compound  space group  theory  remark  result
Ce3Ni6Si2  Im-3m  DFT-r2SCAN  the magnetic order is undecided  total magnetic moment per atom 0.3 Bohr magnetons per atom
La9Ni2As8  R-3m  DFT-r2SCAN  -  calculated energy band gap 0.0 eV
Na2FeF4  Pbam  DFT-r2SCAN  -  V/N 12 Å³ per atom
KTlCl2  Fd-3m  r2SCAN+rVV10  -  total magnetic moment per atom 0.0 Bohr magnetons per atom
NaAgPb2F6  R3  r2SCAN+rVV10  without LO-TO splitting  highest phonon wavenumber at q = 0 (without LO–TO splitting) 337 1/cm
BaBe2N2  I4/mcm  r2SCAN+rVV10  -  compression modulus 107 GPa
Lu2(CN2)3  R-3c  G0W0 with spin-orbit coupling  -  calculated energy band gap 6.4 eV
K2Cr3F9  P1  r2SCAN+U  -  mass per unit volume 3.37 g/cc; decomposition energy (negative if stable) 27 meV/atom
Y3Bi4O8Cl5  P4mm  r2SCAN+rVV10  -  mass per unit volume 6.85 g/cc; cohesive energy Ec 5.05 eV per atom
MnFeCl4  P2_12_12  r2SCAN+U  -  site magnetic moment (max.) 4.49 μB; saturation magnetisation μ_0M_s 0.00 T; energy of the lowest non-ferromagnetic order relative to the ferromagnetic state -30 meV per magnetic atom
Pb2CrOsO6  R-3  r2SCAN+rVV10  -  site magnetic moment (max.) 2.25 μB; saturation magnetisation μ_0M_s 0.00 T; energy of the lowest non-ferromagnetic order relative to the ferromagnetic state -229 meV per magnetic atom
K2PtC2  P-3m1  DD-r2SCANH with spin-orbit coupling  -  excess of the smallest direct bandgap over the fundamental bandgap at the DD-r2SCANH level 0.03 eV
Ni3Ge  I4/mmm  DFT-r2SCAN  -  mass per unit volume 9.32 g/cc; decomposition energy (negative if stable) 48 meV/atom; cohesive energy Ec 4.66 eV per atom; total density of states (TDOS) at EF 1.06 per eV per atom
Be2(CO3)F2  Cmm2  DFT-r2SCAN  -  r2SCAN-calculated ε_inf 1.96
Li2BeH4  P-42c  DD-RSH-CAM  -  calculated difference between the lowest direct and fundamental band gaps (E_dir − Eg) in DD-RSH-CAM 0.13 eV
cubic K2LiAlH6  -  DFT-r2SCAN  -  total magnetic moment per atom 0.0 Bohr magnetons per atom